Simulation summary

Task: estimate the DFT-r2SCAN result for the Ta2Si/4H-SiC (000-1) interface.
Answer: areal energy density of the interface 2.13 J/m2

Task: estimate the r2SCAN with HSE06 band edges result for the TiRu/3C-SiC (110) interface (remark: this method failed its lab check).
Answer: n-type SBH 0.08 eV and p-type SBH 2.14 eV